Simulation summary

HSE06 gives Ti4Co7Ge3Si3 [R3m] a N(E) within ~0.4 eV of EF of 0.617 states/eV per atom. GGA-PBEsol gives a neutral Ni-on-Al antisite defect (Ni(Al)) in AlNi4U [No. 216] (24-atom cell) a N(E) within ~0.4 eV of EF of 1.352 states/eV per atom.